Compound & Space group & System & Method & Result \\
\hline
BaMoS$_4$ & I4$_1$/a & -3% uniaxial strain along [001] & PET-MAD-S 1.6+D3(BJ) (machine-learned potential) & energy relative to the unstrained structure 2.690 meV atom⁻¹; axial stress under uniaxial loading (tensile positive) -1.029 GPa \\
B2 MgAg & - & +3% uniaxial strain along [110], other dimensions held & EAM (force field) & energy relative to the unstrained structure 6.393 meV atom⁻¹; axial stress under uniaxial loading (tensile positive) 3.321 GPa \\
TaWCo6 & P-6m2 & +2% biaxial strain in the (10-10) plane & MACE-MPA-0 (machine-learned potential) & energy relative to the unstrained structure 12.52 meV atom⁻¹; average in-plane stress (tensile positive) 8.092 GPa \\
W$_7$Mo & P$\bar{4}$m2 & +1.6% uniaxial strain along [001], other dimensions held & GFN1-xTB (tight binding) & energy relative to the unstrained structure 7.350 meV atom⁻¹; axial stress under uniaxial loading (tensile positive) 7.713 GPa \\